compound & symmetry & system & theory & remark & result \\
\hline
interstitial H atom in the vicinity of the a-HfO2/a-InGaZn4O7 interface & - & 6.4 Å into the amorphous InGaZn4O7 from interface 2, bonded to 1 O at charge +1, bonded to 1 Ga at charge -1 & hybrid DFT (HSE06) & one site in one model; one charge is only metastable; this method missed its lab check; includes rebonding & 1D configuration coordinate offset ΔQ, charge states +1/-1 18.8 amu^½ Å \\
NH2 dissociation to NH + H on Ir(111) with 5.8 preadsorbed NH per nm² & - & 1.03 nm² cell & harmonic transition-state theory on rev-vdW-DF2 & this method missed its lab check on clean surfaces' barriers & log10 of the forward rate coefficient in s⁻¹ at 200 °C 2.1; log10 of the forward rate coefficient in s⁻¹ at 300 °C 4.1; log10 of the forward rate coefficient in s⁻¹ at 400 °C 5.5; log10 kb (s⁻¹ per site, unit coverages) at 300 °C 2.9 \\
zinc blende GaAs & - & Cr at the Ga position, net spin 3 μB at charge 0 and 4 μB at charge -1 & hybrid DFT (HSE06) & - & mass-weighted lattice relaxation ΔQ between the 0 and -1 charge states 2.78 amu^½ Å; maximum atomic displacement between charge states 0 and -1 0.13 Å \\
gas-phase reaction Co(Me-amd)3 + H2O → Co(OH)(Me-amd)2 + HMe-amd & - & Me-amd: N,N'-dimethylacetamidinato & PBE0-D3(BJ) & not checked against measurements; the saddle lies below the separated products; the products need a change of spin; the barrier from the reactants' complex may be much higher & enthalpy of activation, ΔH‡, at T = 298 K for a single step, with separated reactants as the zero of enthalpy 41.7 kJ/mol; ΔS‡ (298 K, 1 bar), one step, relative to separated reactants -171 J/(mol K) \\
gas-phase reaction HfCl3(OiPr) → HfHCl3 + Me2CO & - & - & ωB97M(2)//PBE0-D3(BJ) & not checked against measurements & enthalpy change of the reaction at 298 K 260.5 kJ/mol \\
the gas-phase reaction In(NH2) → In + NH2 & - & - & a collision-limit estimate on PBE0-D3(BJ) & not checked against measurements; spin-orbit coupling is treated only roughly & upper-bound log10 k(p→∞) at 200 °C, with k in s⁻¹ -16.4; upper-bound log10 k(p→∞) at 300 °C, with k in s⁻¹ -10.8; upper-bound log10 k(p→∞) at 400 °C, with k in s⁻¹ -7.0 \\
diamond cubic Si & Fd-3m & complex of In at a substitutional site and N at a substitutional site, in its lowest form at each charge & DD-r2SCAN & - & minimum principal component of the elastic dipole tensor for q = 0 (positive = expansive) -9.6 eV; median of the three elastic dipole tensor eigenvalues for the defect with charge 0 (positive when the crystal tends to expand) -9.6 eV; maximum eigenvalue of the elastic dipole tensor Pij for q = 0 (positive = expansive) -6.3 eV \\
reactant complex of the gas-phase oxidative addition Rh(acac)(CO) + CH3OH → RhH(CH3O)(acac)(CO) & - & singlet; acac: acetylacetonate & r2SCAN-D4//ωB97X-D3(BJ) & not checked against measurements & enthalpy relative to the separated reactants at 298 K -116.4 kJ/mol \\
Au4Al & P2_13 & r2SCAN structure & r2SCAN + spin-orbit coupling & - & mean Fermi velocity vF 5.57 ×10⁵ m/s \\
NiAl & Pm-3m & freestanding [100]-oriented nanowire, 0.46 nm in diameter,, 4 atoms per repeat, as Al2Ni2 & PBEsol on rescaled r2SCAN geometries & this method missed its lab check on elements' work functions; the relaxation wasn't fully converged & work function 4.10 eV \\
bixbyite-type Y2O3(111) with 3.1 HF per nm² adsorbed on the clean surface & - & removal of one surface atom as H2O(g), 1.94 nm² cell & HSE06//r2SCAN+rVV10 & not checked against measurements; an upper bound & energy required for removal at the least strongly held site found, any ligands being taken from the surface 1.35 eV \\
the reaction MoO2Cl2* → MoOCl2* + O* on Mo(110) precovered with 6.2 O per nm² & - & 1.12 nm² cell & harmonic transition-state theory on optB88-vdW//rev-vdW-DF2 & the same calculation in rev-vdW-DF2 missed its lab check on clean surfaces' barriers; the layer rearranges into a higher form than its reference, and a lower one may exist; an adsorbed state may be short-lived & log10 kb (s⁻¹ per site, unit coverages) at 300 °C 8.2 \\
InGaZnO4 in a low-density amorphous state at 5.24 g/cm³ & - & In atom (bonded to 5 O at 2.09 to 2.31 Å), defect-free, quenched sample 5 & LAK on r2SCAN geometries & such values missed their lab check, which had only other elements; a learned potential made the glass & indium-115 quadrupolar coupling C_Q -184 MHz \\
WSi2 & I4/mmm & Ta migration by the vacancy mechanism, on W's site, paired with a vacancy of W & DFT (r2SCAN) & a structure wasn't relaxed in its final electronic state & Bader charge of Ta in the lowest-energy configuration 0.82 e; m_Ta, lowest-energy state 0.0 Bohr magnetons; defect relaxation volume in the ground state 0.0 Å3; shortest Ta–Si interatomic distance in the most stable configuration 2.61 Å; shortest Ta–W interatomic distance in the most stable configuration 3.21 Å \\
gas-phase dissociative electron attachment e⁻ + SiMe3(dmp) → SiMe3⁻ + dmp & - & dmp: 3-dimethylaminopropyl & PBE0-D3(BJ)//ωB97X-D3(BJ) & not checked against measurements & thermodynamic energy threshold E_thr at 0 K 2.92 eV \\
AlN & P63mc & wurtzite structure, in shear on (11-20) along [0001], other stresses relaxed & DFT (r2SCAN) & past the first instability in r2SCAN & minimum phonon frequency over q-points commensurate with a small supercell at a shear strain of 28% (excluding acoustic modes at Γ, imaginary given as negative) 2.98 THz \\